Calculated properties

r2SCAN+rVV10 on r2SCAN geometries gives cleavage through a sheet of Fe on Ti sites in the (100) plane of TiN (Fm-3m) (Fe sheet, 2.79 per nm² or 1 per 4 primitive cells of the plane, charge-balanced cell, separation between atomic planes 2.12 Å apart, outermost atoms Ti and N on either side) (remark: not checked against measurements) a change in relaxed work of separation per Fe atom (bulk-to-surface segregation energy, negative if embrittling) of -0.21 eV, a relaxed (W_sep − W_sep,pure)/W_sep,pure of -2.7 % and a relaxed W_sep (total for the two surfaces) of 3.48 J/m2.